| crystal | case | functional | remark | bond dissociation energy D_0 [eV] |
|---|---|---|---|---|
| unimolecular decomposition of AlClBr2(g) to AlClBr(g) and Br(g) | - | ωB97M-V//ωB97X-D3(BJ) | not checked against measurements | 4.20 |
| gas-phase dissociation SnH2Me → SnH2 + CH3 | - | r2SCAN-D4//ωB97X-D3(BJ) | not checked against measurements | 1.70 |
| unimolecular decomposition of OsO3(g) to OsO2(g) and O(g) | - | B2GP-PLYP-D3(BJ)//ωB97X-D3(BJ) | not checked against measurements | 6.40 |
| the gas-phase dissociation BH2(AsH3) → BH2 + AsH3 | - | ωB97M-V//ωB97X-D3(BJ) | not checked against measurements; the neutral has a lower form | 1.03 |
| unimolecular decomposition of CFI(g) to CI(g) and F(g) | - | r2SCAN-D4//ωB97X-D3(BJ) | not checked against measurements | 4.96 |
| gas-phase dissociation HfCl3(OMe) → HfCl2(OMe) + Cl | - | r2SCAN-D4//ωB97X-D3(BJ) | not checked against measurements | 5.29 |
| the gas-phase dissociation SiH3(NH2) → SiH2(NH2) + H | - | PBE0-D3(BJ)//ωB97X-D3(BJ) | not checked against measurements | 3.63 |
| gas-phase dissociation GeF4(py) → GeF3(py) + F | py: pyridine | B2GP-PLYP-D3(BJ)//ωB97X-D3(BJ) | not checked against measurements | 5.41 |